HSE06 (partly with r²SCAN force constants) + T-matrix and Boltzmann transport gives W on Si's site in 3C-SiC (space group F-43m) (neutral, 2 unpaired electrons, 1e20 defects/cm³) (remark: the same calculation in r2SCAN missed its lab check; leaves out scattering by the defect's spin or reorientation; from a small supercell, whose images affect the defect strongly) a 200 K lattice thermal conductivity of 218 W/m·K, a 400 K lattice thermal conductivity of 156 W/m·K and a 600 K lattice thermal conductivity of 119 W/m·K.
r²SCAN on r²SCAN+rVV10 geometries gives intact adsorbed SiH2Cl2 on hydroxylated (-111) surface of monoclinic ZrO2 with 4.5 bridging OH groups per nm² (0.75 nm⁻² coverage) (remark: at best metastable, as a reacted form is lower; a bond of the surface opens) a ΔE_vac (adsorbate-covered minus adsorbate-free surface) of 1.03 eV.
optB88-vdW//rev-vdW-DF2 predicts that the reaction C2H2* → CHC* + H* on Al/Rh-terminated RhAl(110) precovered with 15.8 Al per nm² (1.01 nm² cell) (remark: not checked against measurements; the surface itself rearranges; an adsorbed state may be short-lived) has an energy change of the surface reaction, each species adsorbed on its own of 0.53 eV.
HSE06 ΔSCF predicts that an Al atom (bonded to 4 O at 1.74 to 1.78 Å; 2.2 Å from the defect's centre; 0.1 Å into the amorphous InGa3Zn2O8 from the interface) at an O vacancy (charge 0; 0.2 Å into the amorphous InGa3Zn2O8 from the interface) in a stack of amorphous Al2O3 on amorphous InGa3Zn2O8 (remark: atoms' shifts narrowly missed their lab check; one small model of the interface; the frozen core made Al's shifts 12% off in test molecules) has a XPS binding-energy shift of Al 2p from the same atom's defect-free value of -0.09 eV.
r²SCAN on r²SCAN+rVV10 geometries predicts that a C atom (in C2H5; bonded to 2 H and C, and to Ge of the surface) of reacted ZnEt2 (split into C2H6OZn (with OH from the slab, on O) and C2H5 (on Ge)) on Ge(100)-(2×1), with one OH and one H on each dimer, and every OH on the same side of the row (coverage 0.78 per nm²) (remark: other products may be lower) has a Bader charge on C in the ground state of -0.31 e, a final-state Bader charge of C, including the core-hole charge of -1.19 e and a Bader electron gain ΔN of the adsorbate in response to core ionization (overestimates the transferred charge) of 0.48.
HSE06 + transition-state theory with r²SCAN prefactors gives H interstitial in amorphous In-Sn-O (In:Sn = 9:1) (mean across samples) (remark: a learned potential made the glass; the activation energy is too high, to judge by measurements on In-Ga-Zn oxides) an Ea(D) of the defect (q = +1, 100–400 °C) of 1.16 eV.
optB88-vdW//rev-vdW-DF2 predicts that scission of surface-bound Pt(CH3)(CO)2 into surface-bound Pt(CO)2 and CH3 on Pt(111) (remark: the same calculation in rev-vdW-DF2 missed its lab check; a ligand is bound by another atom than usual; the barrier may be too low, as DFT didn't follow the whole path; an earlier saddle may be higher) has an ETS − EIS, with the adsorbed reactant as initial state of 0.43 eV.
DD-r²SCAN gives the Ta_i defect in wurtzite gallium nitride (spin magnetic moments of 1 and 0 μB in charge states +4 and +3, respectively, metastable in charge state +3) (remark: the same atoms are lower as another defect; an unsure charge correction; such barriers missed their lab check, and real ones can be far lower) a classical barrier to electron trapping by the defect in charge state +4, from configuration-coordinate curves of 1.08 eV, a Marcus barrier for conduction-band electron capture by the +4 charge state of 0.13 eV, a classical h⁺ capture barrier (CCD curve crossing, q_initial = +3) of 0.00 eV and a Marcus barrier for hole capture in charge state +3 of 0.01 eV.
PBE0-D3(BJ)//ωB97X-D3(BJ) predicts that the gas-phase dissociative ionization e⁻ + NbCl5(SMe2) → NbCl4(SMe2)⁺ + Cl + 2 e⁻ (remark: not checked against measurements) has a thermochemical threshold at 0 K of 10.06 eV.
r²SCAN+rVV10 gives the band of the symmetric C-H stretch of CH3 bonded to Si (3 modes per cell) at the reacting site before the step O-SiMe3* + SiCl4 → O-SiCl3* + SiMe3Cl (earlier: SiMe3(NMe2) binds at O-H and loses NMe2 as HNMe2) on α-cristobalite SiO2(101) with a single-silanol density of 4.9 nm⁻² (1.6 nm² per periodic cell) (remark: not checked against measurements) an IR intensity per cell with the field normal to the surface of 2.1 km/mol.
HISS predicts that the H_i–Ti_Hf center in baddeleyite-type hafnium oxide (net magnetization 1 μB (q = -2), 2 μB (q = -3)) (remark: the pair isn't bound at some charges) has a ΔQ in the one-dimensional configuration coordinate diagram (-2/-3) of 1.64 amu^½ Å and a largest shift in atomic position between the relaxed -2 and -3 charge states of 0.15 Å.
B3LYP-D4/C-PCM gives the second intermediate in the aqueous cleavage of the Zr-O bond of Zr(OH)F2-OZr(OH)3 (a cluster model of ZrO2) by H2O2 (keeping its O-O bond) (3 further explicit waters, etchant at 1 mol/L, a path on which the metal first binds the new group; at this point: with the bond whole and a new group other than water on the metal) a r(Zr–O_leaving) of 2.013 Å.
HSE06 ΔSCF on r²SCAN+rVV10 geometries predicts that an Al atom (bonded to O and 2 C, and to As of the surface) of intact adsorbed AlMe2(OiPr) on bare (110) face of GaAs (0.74 nm⁻² coverage) (remark: not checked against measurements) has a relative Al 2p3/2 binding energy (zero at Al bonded to O and 2 C in gas-phase Me2AlOiPr) of -1.41 eV.
r²SCAN predicts that an O atom (bonded to 4 In; 2.76 Å from the defect) at an O vacancy (charge 0; the missing O was bonded to 4 In; nearest metals In at 1.7 Å, In at 1.9 Å, In at 2.3 Å, In at 2.4 Å and Ga at 3.5 Å) in a-InGaO (In:Ga = 2:1) (remark: not checked against measurements; a learned potential made the glass; it may ionize in a larger cell; with the core hole its sign may differ) has an O 1s binding energy shift in the initial-state approximation, relative to the O mean in the pristine film of -0.12 eV and an O 1s binding energy shift in the initial-state approximation, relative to the same atom without the defect of 0.09 eV.
r²SCAN gives a Ga atom (bonded to 5 O; 3.78 Å from the defect) at an O vacancy holding one H (charge +1; as H on metal; the missing O was bonded to 2 In and 2 Ga; nearest metals Ga at 1.6 Å, In at 2.2 Å, In at 2.3 Å, Ga at 2.6 Å and Ga at 3.6 Å) in a-InGaO (In:Ga = 1:1) (remark: not checked against measurements; a learned potential made the glass; without the cell's charged background, about 0.2 eV higher per unit of positive charge; with the core hole its sign may differ) a Ga 1s binding energy shift in the initial-state approximation, relative to the Ga mean in the pristine film of 0.13 eV and a Ga 1s binding energy shift in the initial-state approximation, relative to the same atom without the defect of -0.01 eV.
r²SCAN on HSE06 geometries predicts that the N_O–N_O center in sinoite (disilicon dinitride oxide) (charge -1, spin 1/2, about Cs symmetry, nucleus: Si with 4 N at 1.70 to 1.73 Å, 1.7 Å from the atom with the most spin, mean of 2 alike) (remark: this charge is never the stable one) has a net spin within the atom's Voronoi cell of -0.002 electrons.
PBEsol (partly with r²SCAN force constants) + T-matrix and Boltzmann transport predicts that the Mg_i defect in diamond (carbon) (-2 charge state, 1 × 10²⁰ defects per cm³, excluding phonon scattering by free carriers) (remark: the same calculation in r2SCAN missed its lab check on dopants that give free carriers; from a small supercell, whose images affect the defect strongly) has a lattice thermal conductivity κL at 300 K for a boundary mean free path of 20 nm of 53.9 W/m·K, a lattice thermal conductivity κL at 300 K for a boundary mean free path of 100 nm of 116 W/m·K and a lattice thermal conductivity κL at 300 K for a boundary mean free path of 1000 nm of 194 W/m·K.
G0W0@ωB97X-D3(BJ)//ωB97X-D3(BJ) predicts that gaseous CoH2 (name: cobalt dihydride) (remark: not checked against measurements) has an EB of occupied level 1 (numbered from the HOMO, degenerate levels grouped) of 10.1 eV, an EB of occupied level 2 (numbered from the HOMO, degenerate levels grouped) of 11.6 eV, an EB of occupied level 3 (numbered from the HOMO, degenerate levels grouped) of 12.0 eV, an EB of occupied level 4 (numbered from the HOMO, degenerate levels grouped) of 12.6 eV, an EB of occupied level 5 (numbered from the HOMO, degenerate levels grouped) of 14.1 eV and an EB of occupied level 6 (numbered from the HOMO, degenerate levels grouped) of 15.1 eV.
TASK on r²SCAN geometries gives ZnSe (F-43m) with Li on 6.25% of the Zn sites (1.4×10²¹ cm⁻³) (periodic array of neutral dopants, at the undoped r2SCAN lattice, no spin-orbit coupling) (remark: not checked against measurements) a VBM energy of the doped crystal relative to the pristine VBM, after alignment at the host cores of 0.077 eV, a VBM spectral weight of 98 %, a percentage contribution of lithium to the valence band maximum (VBM) of 0.5 %, a shift of the conduction band minimum on doping, referenced to the host atomic cores of 0.227 eV, a spectral weight retained by the conduction band edge of 95 % and a projection of the CBM state onto Li of 0.4 %.
LC-ωPBE-D3(BJ)/SMD//B3LYP-D4 gives the aqueous cleavage of the Cd-Te bond of Cd(OH)(H2O)2-TeH (a cluster model of CdTe) by HCl (3 further explicit waters, etchant at 1 mol/L, its parts already together, a path on which the metal first binds the new group) (remark: this method missed its lab check; the change with temperature is unreliable; the metal has fewer neighbors than in many solids, so may react far more easily than its film; the metal may hold too few waters; ωB97M-V's barriers on metals are below measured ones) a log10(k_Eyring/s⁻¹) per bond at 80 °C with 1 mol/L pre-associated etchant of 4.5.
r²SCAN predicts that an O atom (bonded to 3 Ga; 3.67 Å from the defect) at an O vacancy (charge 0; the missing O was bonded to 2 In and 2 Ga; nearest metals Ga at 1.0 Å, Ga at 2.2 Å, In at 2.2 Å, In at 2.8 Å and Ga at 3.2 Å) in amorphous In-Ga oxide (In:Ga = 1:5) (remark: such values missed their lab check; a learned potential made the glass) has a NQCC C_Q for ¹⁷O of 4.39 MHz and a ηQ of 0.69.
optB88-vdW//rev-vdW-DF2 gives the reaction Al(N(CH3)2)2(dmap)* → Al(N(CH3)2)(dmap)* + N(CH3)2* on Al/Cu-terminated η2-CuAl(001) (axes b < c < a) (dmap: 1-dimethylamino-2-propoxide) (remark: the same calculation in rev-vdW-DF2 missed its lab check) an ETS − EIS, with the adsorbed reactant as initial state of 1.22 eV and an Ea,app (from the gas-phase reactant) of -2.22 eV.
r²SCAN gives Br diffusion along the coincidence-site-lattice interface between Rh(111) and Al-terminated α-Al2O3(0001) (near-coincidence 3:1 cell, rotated through 30°, Al2O3 layer under -2.2% and -2.2% in-plane strain) (remark: this method missed its lab check; an idealized interface; the cell's two interfaces act on each other across the thin layer) a Q = E_f + Em along [-101] (E_f = 0 if no defect must form) of 2.11 eV, a Q = E_f + Em along [1-21] (E_f = 0 if no defect must form) of 2.11 eV, a minimum activation energy over directions, referenced to bulk diffusion of -0.78 eV and an activation energy in the easiest direction minus the bulk value, plus the segregation energy of -2.44 eV.
r²SCAN gives diffusion of the Si self-interstitial along the coincidence interface of tetragonal MoSi2(110) with N-terminated TiN(111) (matched at 4:9 surface cells, rotated by 0.1°, TiN strained by 0.9% and 0.6%) (remark: this method missed its lab check; an idealized interface) an E_seg relative to the same defect in bulk MoSi2 (negative = bound) of -5.25 eV.